First-principles data

DFT-PBEsol predicts that GeNbPt (P2$_{1}$/m) has a formation enthalpy of -0.58 eV atom⁻¹.

HSEsol gives the (001) surface of NiV2S4 (C2/m) (5.2 Å film) a calculated E$_{g}$ of 0.00 eV.

DFT-PBEsol gives a (100) slab of Fe$_{2}$GaNi (I4/mmm) (5.2 Å thick) a workfunction of 4.57 eV.

HSE03 predicts that Al$_{2}$AsN (Pmn2$_{1}$) has a calculated E$_{g}$ of 0.00 eV.

r2SCAN+rVV10 predicts that In2Te5 (C2/m) has a calculated largest energy gap near the Fermi level of 0.831 eV and a calculated HOMO-LUMO gap of 0.831 eV.

DFT-PBEsol predicts that a neutral Ti vacancy (5-fold site) in Ti5As3 (P63/mcm) (32-atom cell, Ti-rich) has an energy of formation of 1.62 eV.

DFT-PBEsol predicts that Co$_{4}$Mo (C2/m) has a bulk elastic modulus of 250 GPa.

WC gives a (100) slab of CdHg$_{2}$O$_{6}$Se (P-1) (11.9 Å thick) an E$_{vac}$ − E$_{VBM}$ of 6.87 eV.

DFT-PBEsol gives a neutral vacancy on the lead sublattice (next to 2 S, 3 Se and 1 Te) in Pb$_{5}$SSe$_{3}$Te (Cm) (30-atom host supercell, chemical potentials taken from the elemental phases) (remark: doubtful) an energy of formation of 1.81 eV.

DFT-r2SCAN predicts that a (010) slab of Ag$_{2}$Pd$_{3}$Sn (Cmmm) (12.3 Å thick) has a surface energy σ of 1.24 J/m².

HISS gives a neutral vacancy on the oxygen sublattice (site 4 of 4) in FeHO$_{2}$ (P1) (supercell size: 32 atoms) a calculated largest energy gap near the Fermi level of 4.376 eV, a calculated HOMO-LUMO gap of 4.376 eV, a net μ$_{spin}$ per cell of 0.000 Bohr magnetons and a largest atomic spin magnetic moment of 4.196 Bohr magnetons.

r2SCAN+D3(BJ) predicts that a gadolinium atom occupying an yttrium lattice site in OSe$_{2}$SnY (Cmme) (substituted fraction x = 1/6) has a density of states within about 0.4 eV of the Fermi energy of 0.173 states/eV per atom, a spin polarization P close to the Fermi level of 0.15 %, a net μ$_{spin}$ per cell of 6.999 Bohr magnetons and a largest atomic spin magnetic moment of 6.756 Bohr magnetons.